- PbGa2UBr8 (P2/m): r2SCAN+U volume 37.0 Å³/atom
- Mn3O5 (P-1): r2SCAN+U shear modulus 66.6 GPa, Young's modulus 175 GPa, Poisson ratio 0.32, density 4.91 g/cm³, hydrostatic bulk modulus 153 GPa, universal anisotropy index 0.43
- cobalt(II) metavanadate (C2/c): r2SCAN+U mean spins with what they induce (Co) 3 μB
- CrNi7 (P-6m2): DFT (r2SCAN) formation energy 0.06 eV/atom
- Ra2Lu(BO3)2Cl (P21/m): DFT (r2SCAN) formation energy -3.13 eV/atom
- FrKAuSb (P2_1/m): r2SCAN + SOC valence spin splitting 0.00 meV, valence spin splitting coefficient α 0.00 eV Å, conduction spin splitting 0.00 meV, conduction spin splitting coefficient α 0.00 eV Å
- zircon-type samarium orthoarsenate: DFT (r2SCAN) shear modulus 51.9 GPa, Young's modulus 138 GPa, Poisson ratio 0.33, density 5.79 g/cm³, hydrostatic bulk modulus 132 GPa, universal anisotropy index 3.0
- CdSiAsP (Cc): r2SCAN shifted to the HSE06 gap computed onset above band gap 0.53 eV, onset of direct absorption at 10 per μm 2.78 eV, direct absorption at 589 nm 0.23 per μm, efficiency of an ideal solar cell 0.5 μm thick by direct absorption 13.5 %